Task: estimate the DFT-HSE06 result for Bi substituting for As (Bi$_{As}$) in barium niobium nickel arsenide (BaNbNiAs$_{2}$) (I-4m2, #119) (on 1 of 10 sublattice sites).
Answer: density of states within about 0.4 eV of the Fermi level 0.500 states/eV per atom

Q: What does AM05 give for Chevrel-phase SrMo$_{6}$S$_{8}$?
A: The density of states within about 0.4 eV of the Fermi level is 0.528 states/eV per atom.

Q: What does HSE03 give for Zn substituting for Fe (Zn$_{Fe}$) (next to 4 B, 6 Co, 4 Fe and 1 Ni) in iron cobalt nickel boride (Fe$_{3}$Co$_{4}$NiB$_{4}$) (Amm2, #38) (on 1 of 9 sublattice sites)?
A: The density of states within about 0.4 eV of the Fermi level is 0.320 states/eV per atom, the spin polarisation near the Fermi level is -26.70 %, the net spin moment of the cell is 39.95 μB and the largest spin moment on one atom is 2.974 μB.

Task: estimate the r2SCAN+rVV10 result for L12 MnNi3 (Pm-3m).
Answer: density of states within about 0.4 eV of the Fermi level 0.670 states/eV per atom, spin polarisation near the Fermi level -21.46 % and largest spin moment on one atom 3.593 μB
When it is measured, the ordered moment is 3.2 μB (for Mn, ordered alloy).

Task: estimate the SG4 result for Hf3ZrSe6 (R-3).
Answer: density of states within about 0.4 eV of the Fermi level 0.473 states/eV per atom

Task: estimate the r2SCAN+SOC result for Si substituting for Ga (3-fold site) in SrGa6 (P4/mmm) (1 in 24).
Answer: density of states within about 0.4 eV of the Fermi level 0.263 states/eV per atom

Q: What does DFT (LDA) give for molybdenum chromium carbide (MoCrC$_{2}$) (P6$_{3}$/mmc, #194)?
A: The density of states within about 0.4 eV of the Fermi level is 0.585 states/eV per atom.

Q: What does DFT-r2SCAN give for Rh substituting for Co in CuCoGaO4 (Imma) (1 in 4) (remark: not the ground state; doubtful)?
A: The density of states within about 0.4 eV of the Fermi level is 0.328 states/eV per atom, the spin polarisation near the Fermi level is -64.58 %, the net spin moment of the cell is 13.99 μB and the largest spin moment on one atom is 2.734 μB.

Task: estimate the WC result for titanium vanadium oxide (Ti$_{3}$VO$_{8}$) (Immm, #71).
Answer: density of states within about 0.4 eV of the Fermi level 0.278 states/eV per atom, spin polarisation near the Fermi level 90.69 % and largest spin moment on one atom 0.879 μB

Task: estimate the r2SCAN+rVV10 result for Hg substituting for Au (Hg$_{Au}$) in lanthanum nickel gold antimonide (La$_{2}$Ni$_{4}$AuSb$_{3}$) (P-4m2, #115) (on 1 of 4 sublattice sites).
Answer: density of states within about 0.4 eV of the Fermi level 0.539 states/eV per atom

Q: What does DFT-r2SCAN give for a neutral Ga vacancy (V$_{Ga}$) (8-fold site) in Pd-Cu-Ga compound Pd$_{5}$CuGa$_{6}$ (C2/m, #12) (36 atoms/cell) (remark: doubtful: the average over energy may be far from the value at the Fermi level itself, and can even change the other way)?
A: The density of states within about 0.4 eV of the Fermi level is 0.284 states/eV per atom.

Task: estimate the DFT-PBEsol result for a neutral Ga vacancy (V$_{Ga}$) (5-fold site) in Sr-Pt-Ga compound Sr$_{3}$Pt$_{4}$Ga$_{7}$ (P-1, #2) (28 atoms/cell).
Answer: density of states within about 0.4 eV of the Fermi level 0.428 states/eV per atom

Q: What does DFT (LDA) give for Au substituting for Ni (Au$_{Ni}$) in L12 Ni$_{3}$Ge (x_Au = 4.17%)?
A: The density of states within about 0.4 eV of the Fermi level is 0.609 states/eV per atom.

Q: What does vdW-DF-cx give for palladium germanide (Pd$_{3}$Ge) (Pnma, #62)?
A: The density of states within about 0.4 eV of the Fermi level is 0.304 states/eV per atom.

Q: What does optB88-vdW give for a neutral Sn vacancy (V$_{Sn}$) (site 2 of 3) in Sr-Pd-Ni-Sn compound Sr$_{2}$PdNi$_{3}$Sn$_{4}$ (P-4m2, #115) (30 atoms/cell)?
A: The density of states within about 0.4 eV of the Fermi level is 0.696 states/eV per atom.

Task: estimate the DFT (LDA) result for rubidium copper selenide (RbCu$_{4}$Se$_{3}$) (P4/mmm, #123).
Answer: density of states within about 0.4 eV of the Fermi level 0.487 states/eV per atom